Gd2Mo3O12 in C2/c, (010) surface by HSE06, as a correction to r²SCAN+U+rVV10 (remark: about 0.6 eV more on a face of like energy) -> ionisation energy by HSE06 8.71 eV, electron affinity by HSE06 4.05 eV
chalcopyrite silver aluminum telluride, (110) surface by HSE06, as a correction to r²SCAN+rVV10 -> ionisation energy by HSE06 5.66 eV, electron affinity by HSE06 3.55 eV
GeIn<sub>2</sub>MgN<sub>4</sub> in I-42m, (110) surface by HSE06, as a correction to r²SCAN+rVV10 -> ionisation energy by HSE06 6.09 eV, electron affinity by HSE06 at the most stable face 3.97 eV
Bi<sub>2</sub>S<sub>5</sub>Sn<sub>2</sub> in P-3m1, (0001) surface by HSE06, as a correction to r²SCAN+rVV10 -> ionisation energy by HSE06 5.86 eV, electron affinity by HSE06 5.12 eV